Relaxed structures from a DFT study of Ta on Si's site at the perfect screw dislocation in Si (Fd-3m)

They can include metastable forms and reference structures, such as a clean host or a free molecule. Learned potentials proposed many of the starting structures, and made any amorphous part.

The defect in the dipole's cell (Si575Ta, net moment 1 μB), relaxed in r2SCAN:
576
Lattice="20.3435 -18.8596 1.9249 19.8426 18.8596 -1.9245 0 0 15.3992" pbc="T T T"
Si 28.892 9.817 -0.942
Si 13.284 8.965 -0.689
Si 26.657 9.077 -0.721
Si 13.281 6.609 -0.621
Si 15.502 9.774 -0.551
Si 24.411 13.012 -0.571
Si 17.766 5.876 -0.453
Si 24.441 5.926 -0.511
Si 19.974 9.04 -0.487
Si 22.195 9.846 -0.525
Si 15.499 12.133 -0.527
Si 22.188 12.205 -0.483
Si 24.468 3.571 -0.36
Si 19.984 6.684 -0.438
Si 17.718 12.936 -0.449
Si 22.251 2.763 -0.28
Si 17.799 3.522 -0.309
Si 17.695 15.292 -0.329
Si 19.908 16.106 -0.301
Si 19.845 18.458 -0.064
Si 15.739 0.364 -0.021
Si 39.05 0.387 -0.008
Si 13.573 -0.452 0.053
Si 26.669 -0.39 0.061
Si 5.595 0.442 0.076
Si 32.005 2.816 0.107
Si 34.363 3.473 0.267
Si 24.642 -3.514 0.408
Si 13.506 -2.811 0.362
Si 28.799 0.459 0.39
Si 5.485 2.786 0.353
Si 11.32 -3.699 0.645
Si 26.863 -2.714 0.557
Si 7.718 3.508 0.606
Si 11.307 -6.018 0.721
Si 7.711 5.883 0.703
Si 29.141 -6.671 0.842
Si 29.982 6.746 0.935
Si 9.056 -6.683 1.046
Si 9.925 9.016 0.972
Si 30.003 9.085 0.964
Si 9.926 6.652 1.052
Si 31.355 -5.898 1.18
Si 27.748 6.005 1.204
Si 12.161 9.762 1.191
Si 31.34 -3.521 1.267
Si 27.642 3.684 1.345
Si 25.545 9.853 1.252
Si 25.544 12.217 1.305
Si 6.763 -2.662 1.377
Si 12.209 2.678 1.353
Si 14.412 5.844 1.351
Si 16.635 6.645 1.446
Si 23.325 6.708 1.425
Si 16.627 9.001 1.389
Si 23.318 9.066 1.384
Si 18.847 9.807 1.436
Si 14.371 12.931 1.374
Si 4.544 -3.484 1.497
Si 33.558 -2.756 1.487
Si 14.431 3.486 1.5
Si 21.106 5.903 1.496
Si 18.837 12.163 1.47
Si 21.055 12.969 1.464
Si 10.289 -0.548 1.604
Si 25.496 2.781 1.608
Si 21.137 3.547 1.635
Si 21.027 15.323 1.595
Si 33.427 -0.393 1.728
Si 18.924 2.736 1.65
Si 23.328 -0.392 1.943
Si 2.193 0.417 1.895
Si 12.408 0.354 1.887
Si 18.994 0.385 1.917
Si 25.49 0.42 1.884
Si 35.667 0.374 1.868
Si 16.786 -0.43 1.962
Si 6.678 -0.337 2.023
Si 19.148 -16.121 2.161
Si 21.361 -15.307 2.191
Si 21.275 -3.546 2.218
Si 16.834 -2.783 2.19
Si 35.553 2.722 2.159
Si 21.343 -12.953 2.324
Si 19.084 -6.704 2.339
Si 14.622 -3.587 2.292
Si 23.485 -2.734 2.268
Si 4.358 3.574 2.278
Si 14.641 -13.033 2.443
Si 16.867 -12.223 2.357
Si 23.562 -12.15 2.404
Si 16.869 -9.865 2.418
Si 23.562 -9.793 2.439
Si 19.091 -9.061 2.377
Si 14.632 -5.941 2.421
Si 21.303 -5.9 2.352
Si 31.118 3.491 2.428
Si 25.787 -6.633 2.519
Si 10.155 -2.771 2.513
Si 12.41 -9.085 2.626
Si 25.782 -8.987 2.579
Si 12.417 -6.737 2.633
Si 28.036 -3.503 2.596
Si 28.024 -5.869 2.709
Si 8.818 2.869 2.653
Si 31.135 5.844 2.725
Si 28.785 0.544 2.875
Si 8.712 0.563 2.929
Si 28.877 9.861 2.936
Si 7.934 -5.865 3.041
Si 11.061 5.849 3.045
Si 32.505 -6.746 3.101
Si 28.901 2.864 3.117
Si 7.946 -3.496 3.154
Si 30.244 -2.774 3.223
Si 11.067 3.483 3.186
Si 13.286 6.634 3.234
Si 26.65 6.726 3.183
Si 13.278 8.997 3.165
Si 26.654 9.084 3.163
Si 15.504 9.784 3.293
Si 22.192 9.839 3.323
Si 15.494 12.142 3.31
Si 24.408 13.001 3.268
Si 34.694 -3.564 3.406
Si 17.76 5.869 3.396
Si 24.43 5.935 3.356
Si 19.98 6.677 3.41
Si 19.971 9.034 3.361
Si 22.186 12.197 3.364
Si 17.713 12.945 3.397
Si 36.912 -2.774 3.527
Si 3.394 -2.717 3.477
Si 15.573 2.699 3.483
Si 17.79 3.513 3.54
Si 24.419 3.582 3.52
Si 17.688 15.302 3.516
Si 19.901 16.11 3.549
Si 22.223 2.765 3.6
Si 36.858 -0.418 3.742
Si 3.242 -0.377 3.809
Si 26.754 -0.353 3.758
Si 15.611 0.357 3.837
Si 32.484 0.369 3.81
Si 39.068 0.388 3.808
Si 19.829 18.461 3.803
Si 13.385 -0.457 3.935
Si 20.099 -0.406 3.874
Si 5.407 0.436 3.893
Si 22.287 0.413 3.855
Si 22.49 -16.093 4.088
Si 17.962 -15.345 4.085
Si 17.95 -3.572 4.131
Si 20.161 -2.758 4.113
Si 13.492 -2.801 4.211
Si 30.383 -0.56 4.157
Si 5.475 2.795 4.201
Si 34.491 3.487 4.194
Si 17.992 -12.991 4.259
Si 24.685 -12.933 4.33
Si 20.216 -12.185 4.256
Si 20.214 -9.827 4.304
Si 22.437 -9.023 4.349
Si 15.753 -6.729 4.332
Si 22.433 -6.664 4.302
Si 17.97 -5.927 4.258
Si 24.632 -3.496 4.255
Si 32.264 2.697 4.288
Si 13.522 -12.246 4.421
Si 15.751 -9.086 4.36
Si 24.656 -5.858 4.4
Si 26.851 -2.68 4.378
Si 26.909 -12.153 4.505
Si 13.533 -9.892 4.499
Si 26.909 -9.798 4.52
Si 11.26 -3.522 4.461
Si 7.66 3.684 4.491
Si 11.265 -5.896 4.559
Si 7.67 6.003 4.568
Si 29.146 -6.69 4.696
Si 30.013 6.658 4.715
Si 29.139 -9.048 4.768
Si 9.93 9.022 4.824
Si 30.017 9.021 4.781
Si 9.044 -6.643 4.922
Si 9.923 6.664 4.897
Si 31.398 -6.026 5.015
Si 31.409 -3.706 5.085
Si 27.799 5.888 5.054
Si 12.159 9.772 5.068
Si 25.526 9.88 5.105
Si 6.773 -2.696 5.199
Si 12.222 2.65 5.233
Si 27.808 3.514 5.162
Si 14.413 5.832 5.199
Si 16.626 9.004 5.237
Si 23.309 9.071 5.24
Si 25.527 12.233 5.163
Si 14.384 12.904 5.235
Si 4.55 -3.501 5.335
Si 16.635 6.643 5.297
Si 23.312 6.714 5.283
Si 18.849 9.808 5.284
Si 18.84 12.166 5.315
Si 21.061 12.973 5.311
Si 33.593 -2.808 5.35
Si 25.58 2.785 5.423
Si 14.444 3.47 5.356
Si 21.096 5.908 5.35
Si 21.035 15.331 5.439
Si 8.693 0.531 5.451
Si 18.907 2.737 5.508
Si 21.114 3.554 5.501
Si 33.662 -0.448 5.635
Si 6.572 -0.371 5.728
Si 18.97 0.384 5.747
Si 25.68 0.439 5.696
Si 35.827 0.361 5.735
Si 16.781 -0.435 5.768
Si 23.458 -0.377 5.784
Si 2.193 0.416 5.789
Si 12.307 0.325 5.882
Si 19.124 -16.121 5.975
Si 21.349 -15.315 6.02
Si 16.825 -2.785 6.032
Si 35.661 2.702 6.048
Si 14.615 -3.594 6.138
Si 21.287 -3.533 6.071
Si 23.503 -2.72 6.126
Si 4.353 3.572 6.125
Si 21.346 -12.96 6.168
Si 16.874 -12.214 6.212
Si 19.095 -9.053 6.23
Si 19.09 -6.696 6.193
Si 21.31 -5.89 6.204
Si 14.652 -13.017 6.305
Si 23.567 -12.159 6.251
Si 16.873 -9.857 6.27
Si 23.562 -9.802 6.287
Si 14.631 -5.949 6.261
Si 12.405 -9.088 6.445
Si 25.789 -9.021 6.422
Si 12.407 -6.731 6.434
Si 25.784 -6.659 6.362
Si 28.007 -3.509 6.415
Si 8.824 2.754 6.359
Si 31.123 3.478 6.383
Si 28.009 -5.875 6.55
Si 10.165 -2.88 6.508
Si 31.138 5.846 6.569
Si 30.367 -0.588 6.666
Si 10.27 -0.574 6.783
Si 28.893 9.815 6.763
Si 7.913 -5.849 6.911
Si 30.257 -2.895 6.931
Si 11.043 5.844 6.888
Si 32.503 -6.734 7
Si 7.914 -3.487 7.041
Si 11.032 3.477 7.008
Si 26.654 6.729 6.977
Si 13.285 8.963 7.011
Si 26.657 9.078 6.981
Si 28.932 2.765 7.1
Si 13.281 6.608 7.078
Si 15.504 9.772 7.148
Si 24.407 13.017 7.13
Si 24.443 5.928 7.194
Si 19.972 9.042 7.216
Si 22.193 9.847 7.18
Si 15.502 12.13 7.171
Si 22.185 12.207 7.22
Si 34.715 -3.606 7.265
Si 3.411 -2.717 7.318
Si 15.591 2.707 7.349
Si 24.472 3.574 7.349
Si 17.767 5.878 7.251
Si 19.985 6.685 7.268
Si 17.72 12.933 7.25
Si 36.921 -2.787 7.391
Si 22.256 2.767 7.435
Si 17.803 3.524 7.405
Si 17.699 15.288 7.372
Si 19.91 16.105 7.398
Si 32.413 0.306 7.522
Si 36.882 -0.437 7.645
Si 19.85 18.457 7.637
Si 3.368 -0.373 7.667
Si 20.085 -0.403 7.701
Si 26.674 -0.372 7.732
Si 15.74 0.365 7.682
Si 22.291 0.413 7.66
Si 39.068 0.384 7.684
Si 13.574 -0.451 7.755
Si 5.595 0.44 7.774
Si 22.481 -16.09 7.932
Si 18.031 -15.339 7.95
Si 17.944 -3.565 7.978
Si 20.156 -2.754 7.959
Si 28.795 0.539 7.998
Si 5.482 2.785 8.047
Si 34.536 3.468 8.044
Si 18.009 -12.986 8.107
Si 20.227 -12.181 8.102
Si 17.965 -5.921 8.108
Si 24.646 -3.507 8.105
Si 13.506 -2.811 8.063
Si 32.324 2.63 8.141
Si 24.686 -12.932 8.188
Si 20.221 -9.825 8.151
Si 15.751 -9.082 8.211
Si 22.442 -9.022 8.197
Si 15.746 -6.725 8.183
Si 22.436 -6.665 8.151
Si 24.66 -5.866 8.246
Si 26.867 -2.7 8.248
Si 13.524 -12.231 8.277
Si 13.523 -9.866 8.346
Si 11.32 -3.7 8.346
Si 7.715 3.507 8.303
Si 26.902 -12.133 8.403
Si 26.906 -9.783 8.397
Si 11.307 -6.019 8.421
Si 7.709 5.882 8.402
Si 29.143 -6.678 8.541
Si 29.142 -9.041 8.619
Si 30.027 6.662 8.573
Si 30.031 9.024 8.637
Si 9.924 9.013 8.673
Si 9.056 -6.684 8.754
Si 9.924 6.65 8.751
Si 31.359 -5.914 8.88
Si 27.773 6.015 8.888
Si 12.161 9.756 8.892
Si 25.545 9.86 8.948
Si 31.355 -3.543 8.97
Si 27.791 3.698 8.983
Si 25.543 12.222 9.004
Si 6.761 -2.662 9.083
Si 12.206 2.678 9.054
Si 14.411 5.845 9.052
Si 16.633 6.647 9.148
Si 23.332 6.705 9.13
Si 16.624 9.004 9.092
Si 23.322 9.065 9.088
Si 18.845 9.808 9.138
Si 14.379 12.908 9.086
Si 4.54 -3.481 9.198
Si 33.596 -2.84 9.19
Si 14.427 3.487 9.202
Si 21.113 5.904 9.201
Si 18.835 12.164 9.173
Si 21.053 12.97 9.166
Si 10.286 -0.547 9.304
Si 25.607 2.796 9.28
Si 21.024 15.324 9.299
Si 33.512 -0.509 9.437
Si 18.943 2.738 9.364
Si 21.165 3.548 9.357
Si 23.348 -0.38 9.639
Si 35.72 0.347 9.572
Si 2.196 0.416 9.595
Si 12.406 0.354 9.588
Si 18.998 0.387 9.622
Si 25.516 0.435 9.571
Si 16.79 -0.429 9.665
Si 6.674 -0.337 9.726
Si 19.172 -16.122 9.836
Si 21.377 -15.305 9.876
Si 21.282 -3.539 9.916
Si 16.836 -2.783 9.892
Si 35.709 2.697 9.89
Si 21.346 -12.951 10.021
Si 19.089 -6.7 10.039
Si 14.623 -3.587 9.993
Si 23.494 -2.724 9.966
Si 4.359 3.573 9.976
Si 14.662 -13.028 10.146
Si 16.884 -12.221 10.059
Si 23.564 -12.149 10.102
Si 16.876 -9.862 10.117
Si 23.564 -9.792 10.138
Si 19.097 -9.057 10.077
Si 14.634 -5.942 10.12
Si 21.308 -5.894 10.052
Si 25.789 -6.632 10.217
Si 10.154 -2.771 10.213
Si 31.241 3.456 10.248
Si 12.418 -9.089 10.322
Si 25.784 -8.987 10.278
Si 12.419 -6.74 10.332
Si 28.042 -3.503 10.286
Si 28.026 -5.87 10.404
Si 8.812 2.868 10.353
Si 31.181 5.825 10.415
Si 28.818 0.56 10.523
Si 8.709 0.563 10.63
Si 28.907 9.814 10.623
Si 7.938 -5.871 10.747
Si 11.059 5.849 10.746
Si 32.507 -6.754 10.806
Si 28.979 2.863 10.814
Si 7.947 -3.499 10.858
Si 30.251 -2.781 10.911
Si 11.061 3.483 10.885
Si 13.284 6.634 10.935
Si 26.661 6.743 10.859
Si 13.276 8.996 10.869
Si 26.664 9.093 10.853
Si 15.502 9.781 11.001
Si 22.192 9.84 11.023
Si 15.494 12.138 11.026
Si 24.407 13.002 10.969
Si 34.71 -3.597 11.129
Si 17.76 5.87 11.096
Si 24.455 5.931 11.056
Si 19.98 6.678 11.11
Si 19.971 9.035 11.061
Si 22.185 12.198 11.065
Si 17.713 12.942 11.104
Si 36.922 -2.788 11.236
Si 3.391 -2.716 11.18
Si 15.571 2.698 11.182
Si 17.788 3.514 11.239
Si 24.542 3.577 11.231
Si 17.688 15.298 11.229
Si 22.305 2.771 11.311
Si 19.9 16.109 11.256
Si 26.786 -0.342 11.438
Si 3.239 -0.376 11.513
Si 36.876 -0.435 11.461
Si 32.541 0.267 11.455
Si 15.61 0.357 11.537
Si 39.081 0.382 11.516
Si 19.827 18.459 11.516
Si 13.384 -0.458 11.635
Si 20.117 -0.398 11.575
Si 5.404 0.438 11.596
Si 22.313 0.419 11.557
Si 22.492 -16.094 11.784
Si 18.066 -15.344 11.794
Si 17.957 -3.567 11.831
Si 20.17 -2.751 11.813
Si 30.397 -0.561 11.819
Si 13.492 -2.802 11.91
Si 5.47 2.796 11.904
Si 34.609 3.476 11.864
Si 18.009 -12.989 11.962
Si 24.685 -12.933 12.03
Si 20.228 -12.179 11.958
Si 20.221 -9.822 12.004
Si 22.443 -9.018 12.049
Si 15.758 -6.725 12.032
Si 22.439 -6.658 12.001
Si 17.976 -5.922 11.958
Si 24.642 -3.488 11.95
Si 32.476 2.544 11.998
Si 13.554 -12.242 12.124
Si 15.762 -9.083 12.06
Si 24.662 -5.851 12.098
Si 26.864 -2.672 12.068
Si 26.908 -12.153 12.205
Si 13.544 -9.888 12.198
Si 26.909 -9.798 12.219
Si 11.259 -3.523 12.159
Si 7.656 3.685 12.193
Si 11.267 -5.897 12.255
Si 7.668 6.003 12.268
Si 29.144 -6.689 12.395
Si 30.062 6.609 12.447
Si 29.138 -9.047 12.467
Si 9.928 9.024 12.524
Si 30.042 8.997 12.49
Si 9.058 -6.675 12.615
Si 9.921 6.666 12.597
Si 31.397 -6.026 12.714
Si 27.811 5.933 12.736
Si 31.406 -3.708 12.785
Si 12.157 9.776 12.769
Si 25.531 9.876 12.8
Si 6.772 -2.695 12.899
Si 12.217 2.649 12.93
Si 27.948 3.58 12.885
Si 14.411 5.832 12.898
Si 16.626 9.001 12.94
Si 23.314 9.069 12.935
Si 25.531 12.23 12.859
Si 14.376 12.917 12.946
Si 4.549 -3.501 13.036
Si 21.102 5.907 13.045
Si 16.633 6.642 12.997
Si 23.319 6.711 12.975
Si 18.848 9.807 12.985
Si 18.84 12.164 13.018
Si 21.061 12.973 13.012
Si 33.591 -2.817 13.058
Si 14.438 3.47 13.053
Si 21.036 15.33 13.143
Si 8.691 0.532 13.151
Si 18.918 2.736 13.196
Si 25.701 2.775 13.177
Si 21.131 3.552 13.183
Si 33.652 -0.457 13.356
Si 6.571 -0.37 13.429
Si 18.975 0.385 13.442
Si 25.732 0.427 13.405
Si 35.817 0.363 13.436
Si 16.784 -0.434 13.465
Si 23.487 -0.366 13.485
Si 2.192 0.415 13.497
Ta 30.606 3.635 13.461
Si 12.304 0.324 13.58
Si 19.165 -16.127 13.701
Si 21.376 -15.316 13.733
Si 16.828 -2.784 13.73
Si 14.616 -3.593 13.836
Si 21.297 -3.526 13.77
Si 23.517 -2.713 13.825
Si 35.671 2.707 13.77
Si 4.354 3.573 13.834
Si 21.351 -12.96 13.872
Si 16.882 -12.215 13.916
Si 19.1 -9.05 13.93
Si 19.095 -6.693 13.892
Si 21.316 -5.885 13.904
Si 14.662 -13.029 14.01
Si 23.57 -12.157 13.953
Si 16.879 -9.856 13.971
Si 23.563 -9.801 13.988
Si 14.632 -5.948 13.96
Si 12.415 -9.084 14.141
Si 25.79 -9.019 14.122
Si 12.407 -6.727 14.132
Si 25.784 -6.657 14.061
Si 28.005 -3.505 14.113
Si 8.823 2.755 14.06
Si 28.007 -5.871 14.248
Si 10.165 -2.881 14.205
Si 30.35 -0.578 14.343
Si 31.135 5.888 14.434
Si 10.269 -0.576 14.482
Si 7.918 -5.859 14.598
Si 30.25 -2.882 14.621
Si 11.043 5.845 14.588
Si 32.498 -6.728 14.703
Si 7.917 -3.494 14.733
Si 11.032 3.478 14.707
Si 26.655 6.726 14.682
Si 34.699 -3.587 14.987
Si 3.412 -2.719 15.021
Si 15.588 2.706 15.04
Si 36.91 -2.78 15.097
Si 28.975 2.72 15.072
Si 32.349 0.419 15.159
Si 3.369 -0.375 15.371
Si 20.087 -0.403 15.396
Si 36.857 -0.429 15.355
Si 22.296 0.411 15.355
Si 22.484 -16.091 15.651
Si 18.04 -15.344 15.662
Si 17.945 -3.564 15.676
Si 20.158 -2.754 15.657
Si 18.01 -12.99 15.813
Si 20.227 -12.182 15.804
Si 17.967 -5.92 15.806
Si 24.687 -12.931 15.891
Si 20.22 -9.827 15.853
Si 15.754 -9.078 15.911
Si 22.441 -9.024 15.897
Si 15.747 -6.721 15.883
Si 22.435 -6.668 15.851
Si 24.657 -5.871 15.947
Si 13.52 -12.217 15.975
Si 13.524 -9.855 16.045
Si 26.903 -12.131 16.104
Si 26.907 -9.78 16.097
Si 29.142 -9.035 16.319
